Computed values

compound; space group; system; theory; remark; result
VCl2I; Cmcm; -; LDA; -; magnetization M 0.38 μB per atom
TaIr2; #141; -; PET-OMat-S (machine-learned potential); without LO-TO splitting; highest optical phonon frequency at Γ 196 1/cm
ordered Rb0.5K0.5PbI3; #146; neutral interstitial H atom, relative to the pure elements, supercell of 30 atoms; r2SCAN; -; defect formation energy 2.52 eV
U2Ni2Sn; P4/mbm; (100) surface, 6.7 Å film; r2SCAN; doubtful: this method may have relaxed the cell to another structure than the given one; surface energy 1.41 J/m²
Cu5GaAl2(1 0 0) surface; #139; t_film = 4.2 Å; PBEsol; -; surface energy 1.24 J/m²
ZnAlNO; Pca21; (100) surface, 8.2 Å film; HSE06; -; "average nearest-neighbor distance 1.812 Å; slab thickness d between the centres of the outermost atoms 6.587 Å; smallest interatomic separation 1.747 Å"
Sr2Zn3O5; #71; neutral O-site vacancy (site 2 of 3), supercell of 50 atoms; r2SCAN; -; "average outward movement of the atoms coordinating the defect site 0.000 Å; largest atomic shift in the host crystal 0.174 Å"
ordered K0.5Na0.5C(0 1 0) surface; #62; t_film = 5.4 Å; LDA; -; IP 4.39 eV
CaNbO3; R3c; -; PBEsol; without LO-TO splitting; highest optical phonon frequency at Γ 712 1/cm
V2Mo13; P-1; (100) surface, 10.2 Å film; BLYP; doubtful: it includes the strain energy of another functional's geometry; surface energy 2.48 J/m²
ordered Ga0.5Al0.5P(1 0 0) surface; #12; t_film = 19.3 Å; LDA; doubtful: it includes the strain energy of another functional's geometry; surface energy 0.62 J/m²
Lu2W3O12; C2/c; -; PET-OMAD-S (machine-learned potential); -; V/N 13.1 A^3/atom